Computed values

Within r2SCAN+rVV10, GeSi₂O₆ (C2, #5) is found to have a theoretical density of 3.30 g/cm^3, a formation energy ΔEcp relative to the most competing phases of 49 meV atom⁻¹ and a cohesive energy of the solid of 6.01 eV per atom.

A (001) slab of In₃₂GeBi₃₀Te (P4mm, #99) (slab: large) was studied in r2SCAN, where its meta-GGA (r2SCAN) adsorption energy for *H equals -0.32 eV, its meta-GGA (r2SCAN) adsorption energy for *Cl equals -0.94 eV and its difference in adsorption energies (H minus Cl) at the r²SCAN level equals 0.62 eV.

A (110) slab of KGaSe₂ (I4/mcm, #140) was studied in r2SCAN, where its surface energy per unit area equals 0.2 J/m2.

Within HSE06, BiAsTe₃ (P2₁/m, #11) is found to have a calculated band gap of 0.9 eV.

La₁₂YSn₂VO₂₄ (R-3, #148) was studied in r2SCAN, where its theoretical density equals 5.85 g/cm^3 and its cohesive energy of the solid equals 6.58 eV per atom.

Within r2SCAN, HfNb₄Si₂Sb (C2/m, #12) is found to have a net magnetic moment μ of 0.0 μ_B/atom.

TlSnNb₂S₄ (P-3m1, #164) was studied in PBEsol, where its mean atomic volume equals 20 Å^3/atom.

SrHfGe₂O₇ (C2, #5) was studied in HSE06, where its calculated band gap equals 5.7 eV.

Ti₂Si (I4/mcm, #140) was studied in r2SCAN, where its mean energy for a set of vacant lattice sites equals 3.18 eV.

Na₃SbO₃ (I-43m, #217) was studied in r2SCAN, where its mean atomic volume equals 15 Å^3/atom.

A (001) slab of LuTiSi (I4/mmm, #139) was studied in PBEsol, where its surface energy per unit area equals 1.1 J/m2.

Within G0W0 with spin-orbit coupling, CdZnInAlAs₂S₂ (P2₁, #4) is found to have a calculated band gap of 2.2 eV.

Within r2SCAN+rVV10, alumina (P-3m1, #164) (ISPIN = 1) is found to have a formation energy from the elements of -3.1 eV per atom. When Al2O3 (rhombohedral, R-3c) is measured, the formation enthalpy is -1675.7 kJ/mol (298 K).

Within r2SCAN, a (010) slab of LiSiON (Pca2₁, #29) is found to have an ionization potential of 5.9 eV.

Cu₇Ge₂ (C2/m, #12) was studied in r2SCAN, where its formation energy from the elements equals 0.0 eV per atom.

Within r2SCAN, aluminum tantalate (Cmmm, #65) is found to have a net magnetic moment μ of 0.0 μ_B/atom.